Computed values

Compound & System & Method & Remark & Common logarithm of the rate constant of the forward reaction in s⁻¹ per site, at 200 °C and unit coverages & Common logarithm of the rate constant of the forward reaction in s⁻¹ per site, at 300 °C and unit coverages & Common logarithm of the rate constant of the forward reaction in s⁻¹ per site, at 400 °C and unit coverages \\
\hline
reaction Mo(PhEt)2* + O* → Mo(cyclo[C(CHCH3)CHCHCHCHCH])(PhEt)* + OH* on Mo(321) & PhEt: ethylbenzene & harmonic transition-state theory on r2SCAN+rVV10//rev-vdW-DF2 & the same calculation in rev-vdW-DF2 missed its lab check on barriers; the barrier may be too low, as DFT didn't follow the whole path & -1.4 & 1.1 & 2.8 \\
reaction Ru(EtCp)(dmpd)* + O* → Ru(dmpd)* + cyclo[C(CH2CH3)(O)CHCHCHCH]* on Ru(0001) & dmpd: 2,4-dimethylpentadienyl & harmonic transition-state theory on optB88-vdW//rev-vdW-DF2 & the same calculation in rev-vdW-DF2 missed its lab check on barriers; an adsorbed state has a lower form, perhaps behind a barrier; a lower path, on which other bonds change too, may exist; a lower minimum lies just before the saddle; only an estimate, as no saddle converged & -9.5 & -5.4 & -2.4 \\